At the PBE0-D3(BJ)/SMD//B3LYP-D4 level, the aqueous cleavage of the Si-O bond of SiF3-OSn(OH)3 (a cluster model of a silicate of Sn) by HF2⁻ (3 further explicit waters, etchant at 1 mol/L, associative path) (remark: this method missed its lab check; another path, with a much lower barrier, may be taken instead; the metal has fewer neighbors than in many solids, so may react far more easily than its film; the metal may hold too few waters; forms with a further bridge, which can be much lower, were left out) shows a ΔG‡ at 25 °C (maximum rise in G from the reactants or any prior minimum) of 25.2 kJ mol⁻¹ and a log₁₀(k_TST/s⁻¹) per bond (25 °C, [etchant] = 1 M) of 8.4.

At the RPBE//rev-vdW-DF2 level, the reaction SiH3N(CH3)2* → SiH2N(CH3)2* + H* on Si-terminated Mo3Si(110) precovered with 8.9 Cl per nm² (1.35 nm² cell) (remark: the layer rearranges into a higher form than its reference, and a lower one may exist; the reactant is unbound in this method, so this means little) shows a barrier height from the adsorbed reactant to the transition state of 2.87 eV.

At the DFT-PBEsol level, the band of the O-H stretch of hydrogen-bonded OH bonded to Si (the higher in wavenumber of 2 such; one mode per cell) at the reacting site before the step O-H* + SiMe3(NC4H8) → O-SiMe2(NC4H8)* + CH4 on amorphous SiO2 with 4.1 OH per nm² (1.5 nm² cell) (remark: such values missed their lab check in r2SCAN+rVV10; one small patch, and a learned potential made the glass) shows a vibrational frequency in the harmonic approximation of 3332 cm-1.

At the r2SCAN ΔSCF on r2SCAN+rVV10 geometries level, a Br atom (in Br4Ti; bonded to Ti, and to Mo of the surface; one of 2 alike) of reacted TiBr4 (split into Br2Ti (on Mo) and 2 × Br (on Mo)) on bare Mo(110) (coverage 0.89 per nm²) (remark: not checked against measurements; other products may be lower) shows a BE(Br 3d5/2) + Φ(adsorbate-free surface) − BE(Br 3d5/2, Br bonded to Ti in TiBr4 gas) of -2.06 eV, a Br 3d5/2 BE shift, initial-state part (adsorbate-free surface WF added, reference: Br bonded to Ti in gas-phase TiBr4) of 0.11 eV and a Br 3d5/2 BE shift due to final-state effects, referenced to Br bound to Ti in TiBr4 vapor (WF of the adsorbate-free surface added to the BE) of -2.17 eV.

At the r2SCAN-D4//rev-vdW-DF2 level, solid Fe3(CO)9S2 (molecular crystal, space group P-1, 2 formula units per primitive cell) (remark: the same calculation in rev-vdW-DF2 missed its lab check on differences between like compounds; melting and decomposition are ignored; this method overstates metal-organics' vapor pressures, on average over tenfold; a very soft mode may overstate the entropy and pressure) shows a log10 vapour pressure (Pa) at 0 °C of -1.3, a log10 vapour pressure (Pa) at 25 °C of 0.3, a log10 vapour pressure (Pa) at 50 °C of 1.8, a log10 vapour pressure (Pa) at 100 °C of 4.0 and a temperature at which the vapour pressure of the solid reaches 1 Torr of 330 K.

At the DFT-PBEsol level, the N-Ta pair (N_Se–Ta_W) in 2H-tungsten diselenide (2H polytype, at the measured lattice, charge 0, Cs symmetry, local vibrational mode: the 2nd highest of 4) shows a vibrational frequency in the harmonic approximation of 583 cm-1.

According to harmonic transition-state theory on RPBE//rev-vdW-DF2, Ru(p-cymene)(1,3-cyclohexadiene)* → Ru(cyclo[C(CH(CH2)(CH3))CHCHC(CH3)CHCH])(1,3-cyclohexadiene)* + H* on the Ru(10-15) surface bearing 5.9 CO per nm² (1.69 nm² cell, chd: 1,3-cyclohexadiene, cymene: p-cymene) (remark: any barrier to entering the layer is left out; may be too fast, as any rise to the separated fragments isn't counted) has a log10 of the reactive sticking coefficient at 300 °C, neglecting site blocking by the layer of -28.4.

At the binary-encounter-Bethe (BEB) theory on G0W0 levels//ωB97X-D3(BJ) level, gaseous Se(OiPr)2 (name: diisopropoxoselenium) (remark: not checked against measurements) shows a total electron ionization cross section at 70 eV of 25.1 Å², a total electron ionization cross section at 100 eV of 24.5 Å², a total electron ionization cross section at 200 eV of 19.5 Å², a total electron ionization cross section at 500 eV of 11.5 Å² and a total electron ionization cross section at 1000 eV of 6.95 Å².

According to r2SCAN+rVV10 on rescaled r2SCAN geometries, fluorine trapped by the silicon vacancy in cubic nickel disilicide (NiSi2) in Fm-3m (1 Si and 1 Ni around the fluorine atom) (remark: not checked against measurements) has a vacancy trapping energy of interstitial fluorine neglecting zero-point energy (positive when trapping is favorable) of 1.14 eV and a F–vacancy binding energy (relative to interstitial F, positive for attraction, with r2SCAN ZPE correction) of 1.11 eV.

According to DFT-r2SCAN, a free-standing (110) slab, 0.62 nm thick, of cubic cobalt monosilicide (CoSi) in P213 (12 atomic layers, Si-terminated on both faces and cut 0.58 Å above the next Co/Si layer, ordered N adlayer of 3.7 atoms/nm² on the top face, 300 K, current along [1-10]) (remark: not checked against measurements; magnetic here, unlike the bulk, perhaps spuriously; functionals differ widely on its moments; the adsorbed layer is unstable against desorbing as molecules) has a conductance per unit width in the ballistic limit (Fermi energy shifted by -0.2 eV) of 2.00 G₀/nm, a conductance per unit width in the ballistic limit (Fermi energy shifted by -0.1 eV) of 1.77 G₀/nm, a conductance per unit width in the ballistic limit (Fermi energy shifted by +0.1 eV) of 1.05 G₀/nm and a conductance per unit width in the ballistic limit (Fermi energy shifted by +0.2 eV) of 1.60 G₀/nm.

At the DFT-r2SCAN level, α-Ga2O3 (R-3c) with 1.56 % of the Ga atoms substituted by Zr, i.e. 6.5×10²⁰ Zr per cm³ (non-SOC calculation, ordered array of neutral impurities, host at its undoped r2SCAN lattice constants) (remark: the same calculation in HSE06 missed its lab check) shows a Fermi level position with respect to the valence band edge (E_F − E_v) of 4.438 eV, an electron optical effective mass of 0.379 m0 and a ħω_p of 1.53 eV.

According to PBEsol ΔSCF on r2SCAN+rVV10 geometries, a C atom (bonded to 2 F and C, and to Ge of the surface) of intact adsorbed hexafluorobutadiene on bare Si0.5Ge0.5(100), with buckled dimers (p(2×2)) (coverage 0.82 per nm²) (remark: not checked against measurements; one random arrangement of the alloy) has a BE(C 1s) − BE(C 1s, C bonded to 2 F and C in C4F6 gas) of -2.50 eV.

According to DFT-PBEsol, Li+Ta co-substituted GaN in the zinc blende structure (cation site fractions: Li 4.17%, Ta 4.17%) (relaxed lattice parameters and positions (zero stress), one Ga44Li2Ta2N48 SQS, no configurational averaging) (remark: not checked against measurements) has a cell length a of 4.516 Å.

According to RPBE//r2SCAN+rVV10, the reaction Pd(Me2amd)* + Cl* → Pd vacancy + PdCl(Me2amd)(g) (Me2amd = N,N'-dimethylacetamidinate) at a top Pd atom (originally bonded to 4 Cl) on α-PdCl2 (110) (periodic surface cell, 1.55 nm² in area) (remark: not checked against measurements) has an energy cost of releasing the etch product from the surface into the gas phase of 1.42 eV.

At the rev-vdW-DF2//r2SCAN+rVV10 level, the etch step (*C)2Si(OH)2 + H2O(g) → (*C)Si(OH)3 + *CH (H2O breaking the Si-C back bond; once the site has reacted with 1 H2O) on 4H-SiC(0001) surface with each topmost Si atom terminated by one H atom (simulation box with 0.98 nm² in-plane area) (remark: not checked against measurements; on the hexagonally stacked one of this polytype's two terraces) shows an adsorption energy of the pre-reaction complex (negative if exothermic) of -0.40 eV and a reaction energy ΔE_r (product relative to isolated reactants) of -0.41 eV.

At the r2SCAN with HSE06 band edges level, interstitial W in Zn4SeS3 in P-43m (an ordered alloy) (remark: a lower state may be missing) shows a highest stable charge state of 3 e and a minimum stable charge state of -1 e.

At the RPBE-D3(0) on r2SCAN+rVV10 geometries level, one Se atom on free-standing monolayer 1H-WS2 with a double S vacancy spanning both faces at minimum separation (remark: barely checked against measurements) shows an adsorption energy E_ads at the most favourable site (referenced to the free atom, positive means bound) of 4.71 eV and a ΔE_trap at the deepest site (relative to a pristine-sheet adatom, negative if trapped) of -3.32 eV.

According to RPBE on r2SCAN geometries, Y migration by the vacancy mechanism in NbSi2 in P6222 (on Nb's site, paired with a vacancy of Nb) (remark: the same calculation in r2SCAN missed its lab check; an upper bound) has a diffusion activation energy at constant vacancy concentration of 4.28 eV.

At the r2SCAN-D4//ωB97X-D3(BJ) level, the bimolecular gas-phase abstraction step CH3 + Pt(CH3)2(CO)2 → CH4 + Pt(CH2)(CH3)(CO)2 (remark: the same calculation in ωB97M-V missed its lab check on transition metals' reaction enthalpies) shows a ΔH_r(T = 298 K) of -32.8 kJ mol⁻¹.

According to r2SCAN+rVV10, the etch step (*C)2(*CH)CH + H2O(g) → (*C)2(*CH)C(OH) + H2(g) (H2O replacing H) on diamond(100)-(2×1) with 1 H per dimer carbon (2 per dimer) (simulation box with 1.01 nm² in-plane area) (remark: so low a frequency is only rough) has a lower limit of the transition-state imaginary vibrational frequency of 193 cm-1.

According to rev-vdW-DF2, a single Ge atom adsorbed on clean TiN(111) with Ti as the outermost layer (remark: the program warned about an electronic state) has a shortest interatomic distance to Ti at the top of the lowest hopping barrier of 2.53 Å, a Δz from the clean surface's topmost atom, at the saddle point of the hop with the lowest activation energy of 1.99 Å, a Bader charge at the transition state of the lowest-barrier hop of -0.85 e and a magnitude of the adatom's Hirshfeld spin moment at the transition state of the lowest-barrier hop of 0.02 Bohr magnetons.

At the LAK on r2SCAN geometries level, an O atom (bonded to 1 In, 1 Ga and 2 Zn; 2.91 Å from the defect) at an O vacancy (charge +2; the missing O was bonded to 2 In and 1 Ga; nearest metals Ga at 2.3 Å, In at 2.5 Å, Zn at 2.6 Å, In at 2.9 Å and Zn at 3.2 Å) in InGaZnO4 (amorphous, quench rate = 3 K/ps) (remark: such values missed their lab check; a learned potential made the glass; includes a lasting rearrangement of the glass) shows a ¹⁷O quadrupole coupling C_Q (eQV_zz/h) of 4.21 MHz.

According to HISS + transition-state theory with a kT/h prefactor, a Si dangling bond back-bonded to three C atoms near the SiO2/4H-SiC(11-20) interface (0.8 Å into the 4H-SiC from interface 1, total charge 0, reaction: Si-H + H′2 → Si-H′ + HH′) (remark: one path at one site in one model; an end point may not be fully relaxed; the products have a lower arrangement; the same calculation in HSE06 missed its lab check) has a decadic logarithm of the ZPVE-corrected rate constant of the reverse reaction in s⁻¹ at 125 °C of -21.1 and a decadic logarithm of the ZPVE-corrected rate constant of the reverse reaction in s⁻¹ at 400 °C of -7.0.

According to DFT-PBEsol, the band of the Ge-Si stretch of SiH bonded to two Cl and Ge (one mode per cell) at the reacting site after the step SiH2Cl2(g) → SiHCl2* + H* (at the two atoms of one dimer (bare Ge and bare Ge)) on (2×1) reconstruction of clean Ge(001) (computational cell 2.6 nm² in area) (remark: not checked against measurements; the product may have lower forms; rough, from few k-points) has an absolute IR intensity A per cell (E ∥ surface, both directions summed) of 0.9 km/mol.

At the DD-RSH-CAM level, a H-for-S substitution in stibnite (antimony trisulfide) (4c Wyckoff site, 3 Sb neighbors, mean distance 2.75 Å) shows a nearest-neighbour H–Sb distance, charge state +1 of 1.74 Å, a magnitude of the H displacement from its lattice site for defect charge +1 of 0.82 Å, a nearest-neighbour H–Sb distance, charge state -1 of 1.73 Å and a magnitude of the H displacement from its lattice site for defect charge -1 of 1.19 Å.

According to HISS, a Mg-for-Al substitution in wurtzite aluminum nitride (M_tot = 1 μ_B at q = 0, M_tot = 0 μ_B at q = -1) (remark: from an extrapolated curve; such barriers missed their lab check, and real ones can be far lower) has a hole capture barrier E_b (classical, CCD, initial charge state q = -1) of 0.02 eV.

According to DFT-r2SCAN, Zr at the coincidence interface of Ru(0001) with bcc Ta(110) (substituting on the most compressed Ru site, one solute atom per 0.76 nm², matched at 6:5 surface cells, rotated by 19.5°, Ta strained by 0.2% and -1.8%) (remark: not checked against measurements; an idealized interface, with no sites tried inside the Ta) has a ΔE_seg (bulk Ru substitutional reference, negative = exothermic segregation) of -0.02 eV.

According to RPBE//rev-vdW-DF2, the reaction Zn(Me-amd)(C2H5)* → Zn(Me-amd)* + C2H5* on Ni(111) (Me-amd: N,N'-dimethylacetamidinate) (remark: only an estimate, as no saddle converged) has a barrier height from the adsorbed reactant to the transition state of 0.48 eV and an E_TS − E(gas-phase reactant) of 0.36 eV.

According to DFT-r2SCAN, a Zn-for-Ru substitution in cubic RuTi in Pm-3m (chemical potentials bounded by the elemental phases or spontaneous vacancy formation, competing compounds not considered) (remark: not checked against measurements) has a solution energy of Zn under Ru-rich conditions, relative to bulk Zn of 1.48 eV and a solution energy of Zn under Ti-rich conditions, relative to bulk Zn of -0.21 eV.

At the DFT-r2SCAN level, cubic CuBe in Pm-3m (under [110] uniaxial tensile stress) shows an E (small strain) of 219 GPa.

At the DFT-r2SCAN level, a Fe-for-Ti substitution in anatase titanium dioxide in I41/amd (M_tot = 4 μ_B at q = 0, M_tot = 5 μ_B at q = -1) (remark: such values missed their lab check) shows an energy released on relaxing charge state 0 from the equilibrium geometry of charge state -1 to its own of 0.96 eV, a Huang–Rhys factor S for relaxation in charge state 0 from the geometry of charge state -1 of 18, an effective phonon energy ħΩ in charge state 0, along the 0/-1 configuration coordinate of 45 meV, an energy released on relaxing charge state -1 from the equilibrium geometry of charge state 0 to its own of 1.08 eV, a Huang–Rhys factor S for relaxation in charge state -1 from the geometry of charge state 0 of 25 and an effective phonon energy ħΩ in charge state -1, along the 0/-1 configuration coordinate of 38 meV.

At the ωB97X-D3(BJ) level, gaseous Mo((CH3)3CNH)((CH3)3CN)Cl2I shows a net dipole moment of 5.90 D.